{"compound": "CuPSe", "space_group": "Pnma", "method": "r²SCAN", "cell parameter a [Å]": 11.51, "lattice constant b [Å]": 3.728, "unit-cell edge length c [Å]": 5.408, "volumetric mass density [g/cm^3]": 4.965, "mean nearest-neighbour distance [Å]": 2.226}